SiO2(101) (α-cristobalite, single SiOH: 4.9 nm⁻²), Al atom (in C9H23Al2O2; bonded to 2 O and C, and to O of the surface) of the adsorbed product of the step O-SiMe3* + [AlMe2(OiPr)]2 → O-Al2Me3(OiPr)2* + SiMe4 (earlier: SiMe3(NMe2) binds at O-H and loses NMe2 as HNMe2), coverage 0.61 per nm² by r2SCAN+rVV10 (remark: the product may have lower forms) -> bond length Al-O 1.82 Å, bond length Al-C 1.95 Å, bond length Al-O (to the surface) 1.72 Å, height above the adsorbate-free surface's top heavy atom 1.4 Å
bare alpha-Al2O3 (0001), surface Al atom (bonded to 3 O, and to N of the adsorbate; 0.4 Å above the adsorbate-free surface's top heavy atom) beside intact adsorbed SiMe3(NHSiMe3), coverage 0.73 per nm² by r2SCAN+rVV10 -> bond length Al-O 1.73 Å, bond length Al-N (to the adsorbate) 2.04 Å